Computed values

CdV2O4 (Fd-3m), (210) surface | r2SCAN | surface energy: 1.32 J/m²
monoclinic As₄Si₂Sr₃ (No. 15) | GLLB-SC | computed excess of the least direct gap over the band gap in GLLB-SC: 0.00 eV
orthorhombic AlCu₄Sc(221) slab (No. 65) | r2SCAN | surface energy: 1.70 J/m²
tetragonal CuFSeSr (No. 129) | r2SCAN | net magnetic moment: 0.00 μB per atom